When an O atom (bonded to 2 Ga and 1 Zn; 1.61 Å from the defect) at interstitial H (charge +1; as a hydroxyl; nearest metals Zn at 2.5 Å, Ga at 2.5 Å, Ga at 2.6 Å, Zn at 2.6 Å and Ga at 2.7 Å) in amorphous In-Ga-Zn-O (In:Ga:Zn = 1:4:1) is calculated with r²SCAN (remark: such values missed their lab check; a learned potential made the glass), the ¹⁷O quadrupolar coupling constant C_Q is 4.10 MHz and the electric-field-gradient (EFG) asymmetry η is 0.88.
We ran LAK on r2SCAN geometries on an O atom (bonded to 3 Ga; 2.35 Å from the defect) at interstitial H (charge -1; as a hydroxyl; nearest metals Ga at 2.6 Å, Ga at 2.7 Å, Ga at 2.8 Å, Ga at 2.9 Å and Ga at 3.0 Å) in amorphous oxide of In and Ga in the atomic ratio 1:5 (remark: such values missed their lab check; a learned potential made the glass; metals trap two of the electrons, and in HSE06 such forms are almost never as stable as charge +1; includes a lasting rearrangement of the glass) and found that its ¹⁷O quadrupolar coupling constant C_Q is 3.59 MHz.
When an O atom (bonded to 1 In and 2 Ga; 3.72 Å from the defect) at interstitial H (charge -1; as a hydroxyl; nearest metals Ga at 2.4 Å, Ga at 2.6 Å, Ga at 2.6 Å, In at 2.7 Å and In at 3.4 Å) in amorphous oxide of In and Ga in the atomic ratio 1:1 is calculated with LAK on r2SCAN geometries (remark: such values missed their lab check; a learned potential made the glass; metals trap two of the electrons, and in HSE06 such forms are almost never as stable as charge +1), the ¹⁷O quadrupolar coupling constant C_Q is 4.94 MHz.
We ran HSE06 on r2SCAN geometries on an O atom (bonded to 4 In; 2.95 Å from the defect) at an O vacancy holding two H (charge +2; as one H on metal and a hydroxyl; the missing O was bonded to 2 In and 2 Zn; nearest metals Zn at 1.9 Å, In at 2.1 Å, Zn at 2.6 Å, In at 3.0 Å and In at 3.6 Å) in amorphous oxide of In and Zn in the atomic ratio 1:1 (remark: such values missed their lab check; a learned potential made the glass; the sign means little, as η is near 1) and found that its ¹⁷O quadrupolar coupling constant C_Q is -2.08 MHz.
We ran r²SCAN on an O atom (bonded to 3 In; 2.97 Å from the defect) at an O vacancy (charge 0; the missing O was bonded to 3 In and 1 Zn; nearest metals Zn at 1.8 Å, In at 1.8 Å, In at 2.5 Å, In at 2.7 Å and Zn at 3.8 Å) in amorphous oxide of In and Zn in the atomic ratio 2:1 (remark: such values missed their lab check; a learned potential made the glass) and found that its ¹⁷O quadrupolar coupling constant C_Q is 3.83 MHz and its electric-field-gradient (EFG) asymmetry η is 0.43.
We ran HSE06 on r2SCAN geometries on an O atom (bonded to 4 Zn; 2.76 Å from the defect) at an O vacancy holding two H (charge 0; as two H on metals; the missing O was bonded to 1 In, 1 Ga and 2 Zn; nearest metals Ga at 1.8 Å, Zn at 2.1 Å, In at 2.4 Å, Zn at 2.6 Å and Ga at 3.3 Å) in amorphous In-Ga-Zn-O (In:Ga:Zn = 1:1:4) (remark: such values missed their lab check; a learned potential made the glass) and found that its ¹⁷O quadrupolar coupling constant C_Q is 1.37 MHz.
When an O atom (bonded to 3 In; 3.27 Å from the defect) at an O vacancy (charge 0; the missing O was bonded to 1 In and 2 Ga; nearest metals Ga at 1.7 Å, Ga at 2.0 Å, In at 2.4 Å, In at 2.9 Å and Ga at 3.7 Å) in amorphous In-Ga oxide (In:Ga = 2:1) is calculated with r²SCAN (remark: such values missed their lab check; a learned potential made the glass; it may ionize in a larger cell), the ¹⁷O quadrupolar coupling constant C_Q is 5.62 MHz and the electric-field-gradient (EFG) asymmetry η is 0.27.
We ran LAK on r2SCAN geometries on an O atom (bonded to 4 Zn; 3.96 Å from the defect) at an O vacancy (charge 0; the missing O was bonded to 5 Zn; nearest metals Zn at 1.9 Å, Zn at 2.0 Å, Zn at 2.1 Å, Zn at 2.4 Å and Zn at 2.6 Å) in amorphous oxide of Ga and Zn in the atomic ratio 1:5 (remark: such values missed their lab check; a learned potential made the glass) and found that its ¹⁷O quadrupolar coupling constant C_Q is -2.04 MHz.
When an O atom (bonded to 1 In and 2 Ga; 3.89 Å from the defect) at interstitial H (charge +1; as a hydroxyl; nearest metals Ga at 2.6 Å, Ga at 2.6 Å, Ga at 2.7 Å, Ga at 3.1 Å and In at 3.3 Å) in amorphous oxide of In and Ga in the atomic ratio 1:2 is calculated with r²SCAN (remark: such values missed their lab check; a learned potential made the glass; includes a lasting rearrangement of the glass), the ¹⁷O quadrupolar coupling constant C_Q is 5.17 MHz and the electric-field-gradient (EFG) asymmetry η is 0.42.
When an O atom (bonded to 3 In and 1 Zn at 1.96 to 2.36 Å) in amorphous In-Ga-Zn-O (In:Ga:Zn = 3:1:1) (defect-free, quenched sample 5) is calculated with r²SCAN (remark: such values missed their lab check; a learned potential made the glass), the ¹⁷O quadrupolar coupling constant C_Q is -2.22 MHz and the electric-field-gradient (EFG) asymmetry η is 0.45.
We ran LAK on r2SCAN geometries on an O atom (bonded to 1 In, 1 Ga and 1 Zn; 2.78 Å from the defect) at an O vacancy holding one H (charge +1; as H on metal; the missing O was bonded to 1 In and 2 Ga; nearest metals Ga at 1.8 Å, In at 1.9 Å, Ga at 2.8 Å, Ga at 3.3 Å and Ga at 3.4 Å) in amorphous In-Ga-Zn-O (In:Ga:Zn = 2:3:1) (remark: such values missed their lab check; a learned potential made the glass) and found that its ¹⁷O quadrupolar coupling constant C_Q is 5.17 MHz.
When an O atom (bonded to 1 In, 1 Ga and 1 Zn; 3.25 Å from the defect) at an O vacancy holding two H (charge 0; as one H on metal and a hydroxyl; the missing O was bonded to 2 In and 1 Ga; nearest metals Ga at 1.9 Å, In at 2.3 Å, In at 2.5 Å, Zn at 3.2 Å and Zn at 3.8 Å) in amorphous In-Ga-Zn-O (In:Ga:Zn = 5:1:6) is calculated with r²SCAN (remark: such values missed their lab check; a learned potential made the glass; it may ionize in a larger cell), the ¹⁷O quadrupolar coupling constant C_Q is 3.90 MHz and the electric-field-gradient (EFG) asymmetry η is 0.59.
When an O atom (neighbours In at 2.01 Å (which has 5 O), In at 2.02 Å (6 O), In at 2.08 Å (6 O); 2.73 Å from the defect) at interstitial H (charge -1; as H on metal; nearest metals In at 1.9 Å, In at 1.9 Å, In at 3.1 Å, In at 3.3 Å and Zn at 3.4 Å) in amorphous oxide of In and Zn in the atomic ratio 5:1 is calculated with r²SCAN (remark: such values missed their lab check; a learned potential made the glass; usually not the lowest form at this charge), the ¹⁷O quadrupolar coupling constant C_Q is 4.77 MHz and the electric-field-gradient (EFG) asymmetry η is 0.07.
We ran r²SCAN on an O atom (neighbours Ga at 1.88 Å (which has 4 O), Ga at 1.88 Å (4 O), Ga at 2.03 Å (5 O); 3.34 Å from the defect) at an O vacancy (charge 0; the missing O was bonded to 2 Ga and 2 Zn; nearest metals Zn at 2.1 Å, Ga at 2.2 Å, Ga at 2.2 Å, Zn at 2.3 Å and Ga at 3.5 Å) in amorphous oxide of Ga and Zn in the atomic ratio 2:1 (remark: such values missed their lab check; a learned potential made the glass) and found that its ¹⁷O quadrupolar coupling constant C_Q is 5.64 MHz and its electric-field-gradient (EFG) asymmetry η is 0.12.
We ran LAK on r2SCAN geometries on an O atom (bonded to 2 In and 1 Zn; 3.22 Å from the defect) at an O vacancy (charge 0; the missing O was bonded to 2 In and 2 Zn; nearest metals Zn at 1.5 Å, In at 1.9 Å, In at 2.0 Å, Zn at 2.9 Å and Zn at 3.5 Å) in amorphous In-Ga-Zn-O (In:Ga:Zn = 5:1:3) (remark: such values missed their lab check; a learned potential made the glass; the structure isn't a minimum in HSE06) and found that its ¹⁷O quadrupolar coupling constant C_Q is 4.78 MHz.
We ran r²SCAN on an O atom (bonded to 4 Zn; to 5 Zn without the defect; 1.67 Å from the defect) at an O vacancy (charge +2; the missing O was bonded to 1 In and 3 Zn; nearest metals Zn at 2.0 Å, Zn at 2.0 Å, In at 2.4 Å, Zn at 2.5 Å and Zn at 2.9 Å) in amorphous In-Ga-Zn-O (In:Ga:Zn = 1:3:6) (remark: such values missed their lab check; a learned potential made the glass) and found that its ¹⁷O quadrupolar coupling constant C_Q is -2.51 MHz and its electric-field-gradient (EFG) asymmetry η is 0.36.
We ran r²SCAN on an O atom (bonded to 2 In and 1 Ga; 3.94 Å from the defect) at an O vacancy (charge 0; the missing O was bonded to 2 In and 1 Ga; nearest metals In at 1.9 Å, In at 2.1 Å, Ga at 2.1 Å, In at 3.4 Å and In at 3.5 Å) in amorphous oxide of In and Ga in the atomic ratio 3:1 (remark: such values missed their lab check; a learned potential made the glass; it may ionize in a larger cell) and found that its ¹⁷O quadrupolar coupling constant C_Q is 5.41 MHz and its electric-field-gradient (EFG) asymmetry η is 0.36.
We ran r²SCAN on an O atom (bonded to 2 In and 2 Zn; 2.60 Å from the defect) at an O vacancy holding one H (charge -1; as H on metal; the missing O was bonded to 1 In and 3 Zn; nearest metals In at 1.6 Å, Zn at 2.0 Å, Zn at 2.0 Å, Zn at 2.2 Å and Zn at 3.1 Å) in amorphous In-Ga-Zn oxide (In:Ga:Zn = 2:1:3) (remark: such values missed their lab check; a learned potential made the glass; it may ionize in a larger cell; metals trap two of the electrons, and in HSE06 such forms are almost never as stable as charge +1) and found that its ¹⁷O quadrupolar coupling constant C_Q is 2.53 MHz and its electric-field-gradient (EFG) asymmetry η is 0.46.
When an O atom (bonded to 4 Ga; 2.91 Å from the defect) at an O vacancy holding one H (charge +1; as H on metal; the missing O was bonded to 3 Ga; nearest metals Ga at 1.7 Å, Ga at 2.7 Å, Ga at 2.8 Å, Ga at 3.1 Å and Ga at 3.4 Å) in amorphous oxide of Ga and Zn in the atomic ratio 5:1 is calculated with r²SCAN (remark: such values missed their lab check; a learned potential made the glass), the ¹⁷O quadrupolar coupling constant C_Q is 3.06 MHz and the electric-field-gradient (EFG) asymmetry η is 0.58.
When an O atom (bonded to 3 In and 1 Zn; 2.45 Å from the defect) at an O vacancy with one H 2.1 Å away (charge -1; as H on metal; the missing O was bonded to 3 In and 1 Zn; the metals nearest to the vacant site are Zn at 1.7 Å, In at 1.7 Å, In at 2.1 Å, In at 2.6 Å and Zn at 3.6 Å) in amorphous In-Ga-Zn-O (In:Ga:Zn = 2:1:2) is calculated with LAK on r2SCAN geometries (remark: such values missed their lab check; a learned potential made the glass; it may ionize in a larger cell; metals trap two of the electrons, and in HSE06 such forms are almost never as stable as charge +1), the ¹⁷O quadrupolar coupling constant C_Q is -2.08 MHz.
When an O atom (bonded to 2 In and 1 Ga; 3.69 Å from the defect) at an O vacancy with one H 2.4 Å away (charge -1; as H on metal; the missing O was bonded to 1 In, 1 Ga and 2 Zn; the metals nearest to the vacant site are In at 1.7 Å, In at 1.9 Å, Ga at 2.5 Å, In at 2.5 Å and In at 3.4 Å) in amorphous In-Ga-Zn-O (In:Ga:Zn = 3:2:1) is calculated with LAK on r2SCAN geometries (remark: such values missed their lab check; a learned potential made the glass; it may ionize in a larger cell; metals trap two of the electrons, and in HSE06 such forms are almost never as stable as charge +1), the ¹⁷O quadrupolar coupling constant C_Q is 3.19 MHz.
When an O atom (bonded to 3 In and 1 Ga; 3.21 Å from the defect) at an O vacancy holding one H (charge +1; as H on metal; the missing O was bonded to 1 In, 1 Ga and 1 Zn; nearest metals Ga at 1.8 Å, Zn at 2.0 Å, In at 2.2 Å, In at 3.3 Å and In at 3.7 Å) in amorphous In-Ga-Zn-O (In:Ga:Zn = 10:1:1) is calculated with r²SCAN (remark: such values missed their lab check; a learned potential made the glass; the structure isn't a minimum in HSE06), the ¹⁷O quadrupolar coupling constant C_Q is 2.98 MHz and the electric-field-gradient (EFG) asymmetry η is 0.62.
We ran r²SCAN on an O atom (bonded to 1 Ga and 2 Zn; 3.75 Å from the defect) at an O vacancy (charge +2; the missing O was bonded to 4 Zn; nearest metals Zn at 2.4 Å, Zn at 2.5 Å, Zn at 2.7 Å, Zn at 2.8 Å and Zn at 3.2 Å) in amorphous oxide of Ga and Zn in the atomic ratio 1:2 (remark: such values missed their lab check; a learned potential made the glass) and found that its ¹⁷O quadrupolar coupling constant C_Q is 5.24 MHz and its electric-field-gradient (EFG) asymmetry η is 0.33.
When an O atom (bonded to 1 In, 2 Ga and 1 Zn; 2.47 Å from the defect) at an O vacancy with one H 2.6 Å away (charge -1; as H on metal; the missing O was bonded to 1 In, 1 Ga and 1 Zn; the metals nearest to the vacant site are In at 1.5 Å, Ga at 1.6 Å, Ga at 2.6 Å, Ga at 3.5 Å and Ga at 3.6 Å) in amorphous InGaZnO4 is calculated with HSE06 on r2SCAN geometries (remark: such values missed their lab check; a learned potential made the glass; the structure isn't a minimum in HSE06; metals trap two of the electrons, and in HSE06 such forms are almost never as stable as charge +1), the ¹⁷O quadrupolar coupling constant C_Q is 1.82 MHz.
When an O atom (bonded to 1 In and 3 Zn; 2.75 Å from the defect) (the higher in coupling of 2 such) at an O vacancy holding two H (charge 0; as two H on metals; the missing O was bonded to 4 Zn; nearest metals Zn at 1.9 Å, Zn at 1.9 Å, Zn at 2.3 Å, Zn at 2.4 Å and Zn at 3.1 Å) in amorphous oxide of In and Zn in the atomic ratio 1:5 is calculated with r²SCAN (remark: such values missed their lab check; a learned potential made the glass), the ¹⁷O quadrupolar coupling constant C_Q is 2.38 MHz and the electric-field-gradient (EFG) asymmetry η is 0.56.
We ran HSE06 on r2SCAN geometries on an O atom (bonded to 4 In at 2.02 to 2.37 Å) in amorphous In-Ga-Zn-O (In:Ga:Zn = 2:1:1) (defect-free, quenched sample 8) (remark: such values missed their lab check; a learned potential made the glass) and found that its ¹⁷O quadrupolar coupling constant C_Q is -2.39 MHz.
We ran HSE06 on r2SCAN geometries on an O atom (bonded to 3 In; 3.61 Å from the defect) at an O vacancy (charge 0; the missing O was bonded to 3 In; nearest metals In at 1.5 Å, In at 2.3 Å, In at 2.8 Å, In at 3.8 Å and In at 3.9 Å) in amorphous In-Ga-Zn oxide (In:Ga:Zn = 4:1:1) (remark: such values missed their lab check; a learned potential made the glass; includes a lasting rearrangement of the glass) and found that its ¹⁷O quadrupolar coupling constant C_Q is 5.43 MHz.
When an O atom (bonded to 1 In and 3 Zn; 3.52 Å from the defect) at interstitial H (charge -1; as a hydroxyl; nearest metals Zn at 2.5 Å, Zn at 2.6 Å, Zn at 2.7 Å, Zn at 2.7 Å and Zn at 2.8 Å) in amorphous In-Zn oxide (In:Zn = 1:3) is calculated with HSE06 on r2SCAN geometries (remark: such values missed their lab check; a learned potential made the glass; it may ionize in a larger cell; metals trap two of the electrons, and in HSE06 such forms are almost never as stable as charge +1; includes a lasting rearrangement of the glass), the ¹⁷O quadrupolar coupling constant C_Q is -1.81 MHz.
When an O atom (bonded to 3 In and 1 Ga; 2.67 Å from the defect) at interstitial H (charge -1; as H on metal; nearest metals Ga at 1.6 Å, Ga at 2.7 Å, Zn at 2.7 Å, Zn at 3.0 Å and Zn at 3.3 Å) in amorphous In-Ga-Zn-O (In:Ga:Zn = 1:2:1) is calculated with HSE06 on r2SCAN geometries (remark: such values missed their lab check; a learned potential made the glass; usually not the lowest form at this charge), the ¹⁷O quadrupolar coupling constant C_Q is 2.96 MHz.
We ran LAK on r2SCAN geometries on an O atom (bonded to 2 In, 1 Ga and 1 Zn; 3.19 Å from the defect) at an O vacancy (charge 0; the missing O was bonded to 1 In, 1 Ga and 1 Zn; nearest metals Ga at 1.7 Å, Zn at 1.9 Å, In at 2.4 Å, Zn at 3.0 Å and Zn at 3.5 Å) in amorphous In-Ga-Zn-O (In:Ga:Zn = 4:2:3) (remark: such values missed their lab check; a learned potential made the glass) and found that its ¹⁷O quadrupolar coupling constant C_Q is 2.86 MHz.
We ran LAK on r2SCAN geometries on an O atom (bonded to 2 In and 2 Zn; 3.10 Å from the defect) at an O vacancy holding two H (charge +2; as one H on metal and a hydroxyl; the missing O was bonded to 2 In and 2 Zn; nearest metals Zn at 1.9 Å, In at 2.2 Å, In at 2.5 Å, Zn at 2.6 Å and Ga at 3.3 Å) in amorphous In-Ga-Zn-O (In:Ga:Zn = 1:1:2) (remark: such values missed their lab check; a learned potential made the glass) and found that its ¹⁷O quadrupolar coupling constant C_Q is 2.16 MHz.